Computed values

compound; symmetry; functional; energy separation ΔE to the next valence band [eV]
RbNa3S2; C2/m; r²SCAN+rVV10; 0.00